Calculated properties

An O atom (bonded to 3 Ga and 1 Zn; to 2 Ga and 1 Zn without the defect; 2.94 Å from the defect) at an O vacancy with one H 2.5 Å away (charge -1; as H on metal; the missing O was bonded to 2 Ga and 1 Zn; the metals nearest to the vacant site are Ga at 1.4 Å, Zn at 1.6 Å, Ga at 2.9 Å, Ga at 3.4 Å and Zn at 3.4 Å) in amorphous In-Ga-Zn oxide (In:Ga:Zn = 2:3:1) was studied in HSE06 on r²SCAN geometries (remark: such values missed their lab check; a learned potential made the glass; metals trap two of the electrons, and in HSE06 such forms are almost never as stable as charge +1), where its ¹⁷O quadrupolar coupling constant C_Q equals 2.14 MHz.
Within DFT (PBEsol), the band of the Ge-H stretch of GeH bonded to three Si (2 modes per cell) at the reacting site before the step H* + H* → H2(g) (at two top atoms that face each other across a trough (Ge-H and Ge-H)) on Si(110):H (1.3 nm² surface cell) is found to have an intensity-weighted band center in the harmonic approximation of 2003 cm^-1.
A Ga atom (neighbours O at 1.80, 1.83, 1.88 and 1.96 Å; nearest metal Ga at 3.09 Å; 3.34 Å from the defect) at an O vacancy (charge +2; the missing O was bonded to 3 Ga; nearest metals Ga at 2.4 Å, Ga at 2.8 Å, Ga at 2.9 Å, Ga at 3.2 Å and Ga at 3.3 Å) in amorphous In-Ga-Zn oxide (In:Ga:Zn = 1:4:1) was studied in r²SCAN ΔSCF (remark: not checked against measurements; a learned potential made the glass; includes a lasting rearrangement of the glass; without the cell's charged background, about 0.2 eV higher per unit of positive charge), where its core-electron binding energy shift ΔCEBE of Ga 2p from the Ga mean in the defect-free film equals 0.26 eV.
An O atom (bonded to 1 In and 3 Zn; 3.25 Å from the defect) at interstitial H (charge +1; as a hydroxyl; nearest metals In at 2.4 Å, Zn at 2.5 Å, In at 2.6 Å, In at 2.7 Å and In at 3.0 Å) in amorphous In-Ga-Zn oxide (In:Ga:Zn = 5:1:6) was studied in DFT (r2SCAN) (remark: not checked against measurements; a learned potential made the glass; without the cell's charged background, about 0.2 eV higher per unit of positive charge; with the core hole its sign may differ), where its initial-state chemical shift of the O 1s binding energy from its mean in the defect-free film equals 0.15 eV and its initial-state chemical shift of the O 1s XPS binding energy from the same atom's defect-free value equals 0.06 eV.
An O atom (neighbours Ga at 1.81 Å (which has 4 O), Ga at 1.84 Å (4 O), In at 2.25 Å (6 O)) in amorphous InGaO_x (In/Ga = 1/5) (quenched, defect-free, sample ID 8, 1 eV broadening applied, energy calibrant: measured ZnO peak) was studied in LAK with a full core hole on r²SCAN geometries (remark: not checked against measurements; a learned potential made the glass), where its O K-edge XANES peak cross-section (only peak) equals 1.10 Mb.
Within RPBE on r²SCAN geometries, one impact of a neutral 50 eV Ar atom on pristine monoclinic HfO2(-111) (polar angle 55° from the surface normal, flight line 1.49 Å from O 0.6 Å down from the top and 0.70 Å from Hf 0.9 Å down from the top, slab temperature 0 K, taken at the force maximum on the projectile) (remark: not checked against measurements; one trajectory, not a mean) is found to have an E_pot relative to the resting slab plus the isolated projectile of 27.38 eV.
Within PBEsol on HSE06 geometries, Al-site Ir (Ir_Al) in alpha-Al2O3 (charge -1, spin 1/2, about C1 symmetry, nucleus: Ir with 6 O at 2.04 to 2.27 Å, part of the defect and with the most spin) is found to have a ∫(ρ↑ − ρ↓) dV over the atom's Voronoi cell of 0.674 electrons.
the aqueous cleavage of the Si-N bond of Si(OH)3-NHSiH3 (a cluster model of silicon nitride) by HF2⁻ (6 further explicit waters, etchant at 1 mol/L, associative path) was studied in ωB97M-V/SMD//B3LYP-D4 (remark: this method missed its lab check; ωB97M-V's Si-N barriers are far below those from measured etch rates), where its gas-phase electronic energy term in the Gibbs free energy barrier ΔG‡ at 25 °C equals -10.8 kJ/mol, its solvation part of ΔG_act (continuum model, T = 25 °C) equals -8.3 kJ/mol, its zero-point energy contribution to the Gibbs free energy of activation at 25 °C equals 17.6 kJ/mol, its thermal enthalpy part of the Gibbs energy barrier at 25 °C equals -2.0 kJ/mol and its entropic barrier −TΔS‡ at 25 °C equals 57.8 kJ/mol.
subsurface interstitial B under the Al-terminated NiAl(100) surface (1.5 B atoms/nm², most stable site up to 2.15 Å deep) was studied in BEEF-vdW on rescaled rev-vdW-DF2 geometries (remark: the same calculation in rev-vdW-DF2 missed its lab check on pure metals; a host atom moved far off its site; metastable, as a structure with a displaced host atom lies lower), where its E − E(B on surface) equals 1.92 eV.
Within HSE06-D3(BJ)//r²SCAN+rVV10, the etch step (*O)3SiCl + HF(g) + H2O(g) → (*O)2SiClF + *OH + H2O(g) (HF breaking the Si-O back bond, with H2O as the proton's relay) on α-cristobalite SiO2(101) surface with a coverage of 4.9 Cl/nm² (cell area 1.63 nm²) is found to have a lowest unoccupied energy level of the slab relative to vacuum after the reaction step and removal of any gaseous product of -1.46 eV.
The ligand transfer F* + SiHCl(CH3)2 → Cl* + SiHF(CH3)2, which hands Cl to a top Sn atom (originally bonded to 5 O and 1 F) on fluorinated rutile SnO2(110), with 9.3 F per nm² (1.29 nm² cell) was studied in r²SCAN+rVV10 (remark: not checked against measurements; sensitive to the slab's thickness), where its reactant adsorption energy before reaction (negative means binding) equals -0.48 eV, its reaction energy at infinite separation of both reactants and products equals -0.62 eV, its reaction energy with products still adsorbed, relative to the separated reactants equals -1.16 eV and its energy of the desorbed gaseous product relative to its adsorbed state equals 0.55 eV.
the aqueous cleavage of the Si-H bond of SiH(OH)2-H by water (3 further explicit waters, in pure water, associative path) was studied in ωB97M-V/SMD//B3LYP-D4 (remark: this method missed its lab check), where its electronic energy of the reactant complex relative to the isolated reactants equals -34.4 kJ/mol, its electronic energy of the first transition state (Si–O bond formation with hydrogen transfer) with respect to the isolated reactants equals 33.2 kJ/mol, its ΔE_elec of the intermediate (adduct) vs. separated reactants equals 28.6 kJ/mol, its ΔEel(TS2, Si–H cleavage + H transfer) vs. separated reactants equals 57.7 kJ/mol and its electronic energy change from the isolated reactants to the product complex equals -100.7 kJ/mol.
Ga-site Au (Au_Ga) in zinc blende GaP (charge -1, spin 1/2, about Cs symmetry, nucleus: Au with 4 P at 2.40 to 2.42 Å, part of the defect, 2.42 Å from the atom with the most spin) was studied in PBEsol on HSE06 geometries, where its ∫(ρ↑ − ρ↓) dV over the atom's Voronoi cell equals 0.186 electrons.
the gas-phase reaction MoCp2 + Si(OOH)(OSiH3)3 → MoH(OOSi(OSiH3)3)Cp2 (second reactant: a molecular model of a hydroperoxide; surface modeled: silica) was studied in r²SCAN-D4//ωB97X-D3(BJ) (remark: not checked against measurements), where its ΔH_rxn at 298 K equals -175.9 kJ/mol.
Within LAK with a full core hole on r²SCAN geometries, an O atom (neighbours Zn at 1.97 Å (which has 4 O), Zn at 2.02 Å (4 O), Zn at 2.12 Å (5 O), In at 2.44 Å (6 O)) in amorphous InZnO_x (In/Zn = 1/2) (quenched, defect-free, sample ID 3, 1 eV broadening applied, energy calibrant: measured ZnO peak) (remark: not checked against measurements; a learned potential made the glass) is found to have an O K-edge XANES peak height (absolute cross section, peak 1 of 3) of 1.03 Mb, an absolute height of the 2nd of 3 peaks in the oxygen K-edge absorption spectrum of 0.64 Mb and a σ_abs at the 3rd of 3 O K-edge peaks of 0.50 Mb.
S-doped layered hexagonal Zn0.67Mg0.33O, held flat, with S on 4.17% of anion sites (fully relaxed Zn32Mg16O46S2 supercell, one special quasi-random structure) was studied in DFT (r2SCAN) (remark: not checked against measurements), where its ΔE relative to wurtzite equals 78.9 meV per formula unit.
An O atom (bonded to 3 In; to 4 In without the defect; 2.94 Å from the defect) at an O vacancy with one H 3.4 Å away (charge -1; as H on metal; the missing O was bonded to 3 In and 1 Zn; the metals nearest to the vacant site are In at 1.7 Å, In at 2.0 Å, In at 2.4 Å, In at 2.5 Å and Zn at 3.7 Å) in amorphous InZnO_x (In/Zn = 5/1) was studied in LAK on r²SCAN geometries (remark: such values missed their lab check; a learned potential made the glass; the structure isn't a minimum in HSE06; it may ionize in a larger cell; metals trap two of the electrons, and in HSE06 such forms are almost never as stable as charge +1), where its ¹⁷O quadrupolar coupling constant C_Q equals 3.56 MHz.
Within RPBE//r²SCAN+rVV10, the reaction InCl3(g) → InCl2* + Cl* (dissociative adsorption; the two halves go to neighbouring atoms of two dimers in one row) at whichever two nearby dimer atoms give the lowest path (bare Ge and bare Ge) on clean Ge(001) 2×1 (2.56 nm² supercell) (remark: r2SCAN+rVV10 missed its lab check on barriers; a lower path may exist; a state with two lone dangling bonds may have a lower, spin-polarized form; other bonds change too; the saddle may be that of another motion) is found to have an activation energy for the back reaction of 0.31 eV.
Zn on N's site in TaN [P-62m] was studied in DFT (r2SCAN) (remark: not checked against measurements; may not be converged with the cell's size), where its defect formation energy of dissolved Zn, chemical potentials set by bulk Zn and N2 equals 8.17 eV.
Within optB88-vdW//rev-vdW-DF2, the reaction CH2CO* → CH2* + CO* on Rh(100) (remark: the same calculation in rev-vdW-DF2 missed its lab check) is found to have a forward barrier Ea,fwd, referenced to the adsorbed reactant of 0.67 eV and a transition-state energy relative to the gas-phase reactant of -1.53 eV.
Pd on Al's site in wurtzite AlN [P63mc] (charge -1, spin 1, about Cs symmetry, nucleus: Al with 4 N at 1.84 to 1.90 Å, 3.17 Å from the atom with the most spin, mean of 2 alike) was studied in r²SCAN on HSE06 geometries, where its e²qQ/h of ²⁷Al equals -4.65 MHz and its ∫(ρ↑ − ρ↓) dV over the atom's Voronoi cell equals 0.004 electrons.
Within r²SCAN+rVV10, the band of the symmetric C-H stretch of CH3 bonded to Ir (one mode per cell) at the reacting site after the step GaMe3 → GaMe2* + Me* on clean Ir(111) (1.0 nm² surface cell) (remark: such values missed their lab check in r2SCAN+rVV10; the product may have lower forms) is found to have a harmonic wavenumber of 2991 cm^-1, a Morse-corrected vibrational frequency of 2859 cm^-1 and a harmonic wavenumber with deuterium substituted for hydrogen of 2139 cm^-1.
a Ga dangling bond (backed by three N) with added SH near the interface of Si3N4 on the polar faces of GaN (0.6 Å into the GaN from interface 1, the Ga face, (0001), of GaN against Si3N4) was studied in HISS (remark: one site in one model; a metastable level in HSE06; a lower structure may be missing; a nearby site is lower; a lower state of another sort isn't counted; the same calculation in HSE06 missed its lab check), where its thermodynamic charge transition level ε(+1/0) referenced to the GaN valence band maximum equals 1.04 eV.
Within HSE06 + transition-state theory with a kT/h prefactor, a dangling bond on a Ge atom bound to three Si atoms in the vicinity of the unstrained Si0.75Ge0.25(001)–SiO2 interface (0.5 Å into the Si0.75Ge0.25 from interface 2, total charge 0, reaction: Ge• + H2O → Ge-OH + H) (remark: one path at one site in one model; the released atom ends up bonded, not free; not checked against measurements) is found to have a log10 of the ZPE-corrected forward rate constant in s⁻¹ at 125 °C of -8.7 and a log10 of the ZPE-corrected forward rate constant in s⁻¹ at 400 °C of 0.4.
a single Zr adatom on suspended single-layer 1H-MoS2 in which one vertical S pair is replaced by O was studied in rev-vdW-DF2 on r²SCAN+rVV10 geometries (remark: not checked against measurements; assumes that the spin changes freely), where its energy barrier for passing through the monolayer from the landing site equals 2.63 eV.
Within DFT (r2SCAN), Mn-segregated Mo(110)/Ti(0001) coincidence interface (1 solute per 1.05 nm², 15:14 surface unit cell match, twist angle 0.4°, Ti strain 1.4% and -0.6%) (remark: not checked against measurements; an idealized interface, with no sites tried inside the Ti; the partner has distorted; the host has moments that may be an artifact) is found to have an impurity segregation energy at the cleaved Ti surface with respect to a substitutional site in the Mo bulk (negative values favour segregation) of -0.05 eV.
Within HISS, interstitial H in zinc-blende ZnSe [F-43m] (net spin 0 μB at charge +1 and 1 μB at charge 0) (remark: a lower electronic state was found; one charge is never the lowest (negative U); such values missed their lab check) is found to have a Franck–Condon relaxation energy in charge state +1 after a vertical transition from charge state 0 of 3.19 eV.
Y-site Ge (Ge_Y) in cubic Y2O3 (6-fold O-coordinated Y site, mean distance 2.28 Å, total magnetic moment 1 μB for q = 0 and 0 μB for q = -1) was studied in HISS (remark: one charge is never the lowest (negative U); this method missed its lab check), where its (0/−1) defect level above the top of the valence band equals 3.72 eV and its (0/−1) defect level below the bottom of the conduction band equals 2.70 eV.
Ga diffusing by the vacancy mechanism in Al2Pt [Fm-3m, cubic] (occupying the Al lattice site, associated with a missing Al atom) was studied in DFT (r2SCAN), where its net Bader charge of the Ga atom in the transition state equals 0.55 e, its magnetic moment of Ga at the transition state equals 0 μB, its saddle-point relaxation volume equals -3.7 Å3, its shortest Ga–Pt separation in the transition-state geometry equals 2.55 Å and its shortest Ga–Al separation in the transition-state geometry equals 2.92 Å.
A free-standing 1.24 nm thick (100) film of CoSi2 [Fm-3m] (9 atomic layers, both faces Si-terminated, with 7.1 O atoms/nm² adsorbed in an ordered layer on the top face) was studied in PBEsol on rescaled r²SCAN geometries (remark: this method missed its lab check on elements' work functions), where its WF (avg. of top and bottom faces) equals 4.88 eV.
An O atom (neighbours Ga at 1.84 Å (which has 4 O), Zn at 2.05 Å (4 O), Zn at 2.14 Å (4 O), Zn at 2.21 Å (5 O)) in amorphous InGaZnO4 with a low mass density of 5.53 g cm⁻³ (quenched, defect-free, sample ID 5, 1 eV broadening applied, energy calibrant: measured ZnO peak) was studied in r²SCAN with a full core hole (remark: such values missed their lab check; a learned potential made the glass), where its O K-edge absorption onset at a cross section of 0.25 Mb equals 531.59 eV, its spectral centroid Ec of the oxygen K-edge absorption in the range 528 to 548 eV equals 538.32 eV and its photon energy at the only peak of the oxygen K-edge X-ray absorption spectrum equals 534.2 eV.
Within r²SCAN with HSE06 band edges, Te-site Rh (Rh_Te) in α-TeO2 [P41212, tetragonal] (remark: less sure for a partly filled d or f shell; an unsure finite-size correction; the carriers may be the host's own; a charge may not be stable; the host's gap may be too narrow) is found to have a (−3/−5) defect level above the top of the valence band of 3.56 eV and a (−3/−5) defect level below the bottom of the conduction band of 0.60 eV.